First-principles data

crystal; system; method; remark; result
SrTiO3 in the cubic Pm-3m structure with 3.7% of the Ti atoms replaced by Si (6.2×10²⁰ cm⁻³); periodically repeated neutral dopants, lattice constants fixed at the undoped r2SCAN values, no SOC; DFT-r2SCAN; not checked against measurements; "shift of the valence band maximum on doping, referenced to the host atomic cores 0.040 eV; valence-band-edge spectral weight after doping 99 %; VBM weight on Si 0.0 %; host-core-aligned shift of the conduction band minimum (CBM) with doping 0.017 eV; remaining spectral weight at the bottom of the conduction band 93 %; percentage contribution of silicon to the conduction band minimum (CBM) 0.0 %"
GaAlAs2:Si (P-4m2, [Si] = 6.8×10²⁰ cm⁻³, 3.12% of As sites); ordered alloy supercell, periodic charge-neutral doping, pristine r2SCAN lattice constants, SOC not included; LAK on r2SCAN geometries; not checked against measurements; "shift of the valence band maximum on doping, referenced to the host atomic cores 0.125 eV; valence-band-edge spectral weight after doping 94 %; VBM weight on Si 5.4 %; host-core-aligned shift of the conduction band minimum (CBM) with doping 0.056 eV; remaining spectral weight at the bottom of the conduction band 97 %; percentage contribution of silicon to the conduction band minimum (CBM) 0.4 %"
vanadium-doped R3m InGaZnO4 with a dopant concentration of 1.4×10²¹ cm⁻³ (11.1% of the gallium sites); crystalline, Ga and Zn in distinct layers, ordered neutral dopants, lattice constants fixed at pristine r2SCAN values, dopant site symmetry m, SOC neglected; DFT-r2SCAN; "not checked against measurements; another form is close in energy, and other methods may prefer it"; "shift of the valence band maximum on doping, referenced to the host atomic cores 0.028 eV; valence-band-edge spectral weight after doping 96 %; VBM weight on V 0.8 %; minority-minus-majority spin splitting of the valence band maximum (VBM) 0.024 eV; host-core-aligned shift of the conduction band minimum (CBM) with doping 0.112 eV; remaining spectral weight at the bottom of the conduction band 97 %"
niobium-doped GeO2 in the rutile (P42/mnm) structure (Nb on 6.25% of Ge sites, 2.2×10²¹ Nb atoms per cm³); periodically repeated neutral dopants, lattice constants fixed at the undoped r2SCAN values, no SOC; DFT-r2SCAN; not checked against measurements; "shift of the valence band maximum on doping, referenced to the host atomic cores -0.034 eV; valence-band-edge spectral weight after doping 99 %; VBM weight on Nb 0.1 %; minority-minus-majority spin splitting of the valence band maximum (VBM) -0.002 eV; host-core-aligned shift of the conduction band minimum (CBM) with doping 0.299 eV; remaining spectral weight at the bottom of the conduction band 89 %"
hexagonal GaN (P63mc) with Sc substituting for 2.78% of the Ga atoms (1.2×10²¹ cm⁻³); periodically repeated neutral dopants, lattice constants fixed at the undoped r2SCAN values, no SOC; TASK on r2SCAN geometries; not checked against measurements; "shift of the valence band maximum on doping, referenced to the host atomic cores -0.053 eV; valence-band-edge spectral weight after doping 97 %; VBM weight on Sc 0.8 %; host-core-aligned shift of the conduction band minimum (CBM) with doping 0.062 eV; remaining spectral weight at the bottom of the conduction band 98 %; percentage contribution of scandium to the conduction band minimum (CBM) 0.4 %"
HfS2 (P-3m1) with Cl on 5.56% of the S sites (1.7×10²¹ cm⁻³); bulk layered crystal, periodic array of neutral dopants, at the undoped r2SCAN+rVV10 lattice, no spin-orbit coupling; HSE06 on r2SCAN+rVV10 geometries; not checked against measurements; "shift of the valence band maximum on doping, referenced to the host atomic cores -0.154 eV; valence-band-edge spectral weight after doping 90 %; VBM weight on Cl 1.4 %; host-core-aligned shift of the conduction band minimum (CBM) with doping -0.065 eV; remaining spectral weight at the bottom of the conduction band 97 %; percentage contribution of chlorine to the conduction band minimum (CBM) 0.4 %"
AlAs (space group F-43m) doped with 3.4×10²⁰ cm⁻³ O occupying 1.56% of the As sublattice; periodic dopant array, charge state q = 0, cell fixed to the undoped r2SCAN lattice, local symmetry 3m, no SOC; LAK on r2SCAN geometries; not checked against measurements; "shift of the valence band maximum on doping, referenced to the host atomic cores -0.009 eV; valence-band-edge spectral weight after doping 94 %; VBM weight on O 0.2 %; minority-minus-majority spin splitting of the valence band maximum (VBM) 0.005 eV; host-core-aligned shift of the conduction band minimum (CBM) with doping 0.029 eV; remaining spectral weight at the bottom of the conduction band 92 %"
tantalum-doped R3m InGaZnO4 with a dopant concentration of 1.4×10²¹ cm⁻³ (11.1% of the zinc sites); crystalline, Ga and Zn in distinct layers, ordered neutral dopants, lattice constants fixed at pristine r2SCAN values, dopant site symmetry m, SOC neglected; TASK on r2SCAN geometries; "not checked against measurements; another form is close in energy, and other methods may prefer it"; "shift of the valence band maximum on doping, referenced to the host atomic cores -0.209 eV; valence-band-edge spectral weight after doping 66 %; VBM weight on Ta 0.4 %; minority-minus-majority spin splitting of the valence band maximum (VBM) 0.004 eV; host-core-aligned shift of the conduction band minimum (CBM) with doping -0.155 eV; remaining spectral weight at the bottom of the conduction band 98 %"
4H-SiC (P63mc) with a substitutional Se concentration of 3.0×10²¹/cm³ (6.25% of Si lattice sites); periodically repeated neutral dopants, k site coordinated by 4 C, r2SCAN lattice constants of the pristine host, site symmetry m, no SOC; TASK on r2SCAN geometries; "not checked against measurements; another form is close in energy, and other methods may prefer it"; "shift of the valence band maximum on doping, referenced to the host atomic cores -0.045 eV; valence-band-edge spectral weight after doping 86 %; VBM weight on Se 3.4 %"
diamond:Sb (Fd-3m host, 1.56% Sb occupancy of the C sites, 2.8×10²¹ dopants per cm³); periodically repeated neutral dopants, lattice constants fixed at the undoped r2SCAN values, no SOC; LAK on r2SCAN geometries; not checked against measurements; "shift of the valence band maximum on doping, referenced to the host atomic cores 0.169 eV; valence-band-edge spectral weight after doping 88 %; VBM weight on Sb 8.0 %; host-core-aligned shift of the conduction band minimum (CBM) with doping -0.197 eV; remaining spectral weight at the bottom of the conduction band 94 %; percentage contribution of antimony to the conduction band minimum (CBM) 10 %"
GaAs (F-43m) with Zr on 3.12% of the Ga sites (6.9×10²⁰ cm⁻³); periodic array of neutral dopants, at the undoped r2SCAN lattice, no spin-orbit coupling; LAK on r2SCAN geometries; not checked against measurements; "shift of the valence band maximum on doping, referenced to the host atomic cores -0.102 eV; valence-band-edge spectral weight after doping 95 %; VBM weight on Zr 2.8 %; minority-minus-majority spin splitting of the valence band maximum (VBM) 0.008 eV; host-core-aligned shift of the conduction band minimum (CBM) with doping 0.026 eV; remaining spectral weight at the bottom of the conduction band 88 %"
Zn2SnO4 (P4122) with Ce on 12.5% of the Zn sites (3.1×10²¹ cm⁻³); periodic array of neutral dopants, site beside 4 O, at the undoped r2SCAN lattice, no spin-orbit coupling; LAK on r2SCAN geometries; not checked against measurements; "shift of the valence band maximum on doping, referenced to the host atomic cores -0.109 eV; valence-band-edge spectral weight after doping 84 %; VBM weight on Ce 0.5 %; minority-minus-majority spin splitting of the valence band maximum (VBM) 0.000 eV; host-core-aligned shift of the conduction band minimum (CBM) with doping 0.088 eV; remaining spectral weight at the bottom of the conduction band 84 %"